Compound & Case & Method & Remark & C_Q (e²qQ/h) of ²H [MHz] & Asymmetry ηQ of the quadrupole coupling tensor \\
\hline
amorphous InGaZnO4 & H atom (neighbours Ga at 1.59 Å (which has 3 O), Ga at 2.07 Å (4 O); nearest O at 2.56 and 2.56 Å) at interstitial H (charge -1; as H on metal; nearest metals Ga at 1.6 Å, Ga at 2.1 Å, Zn at 3.3 Å, In at 3.3 Å and Ga at 3.3 Å) & DFT (r2SCAN) & such values missed their lab check, which had only other elements; a learned potential made the glass; usually not the lowest form at this charge & 0.062 & 0.29 \\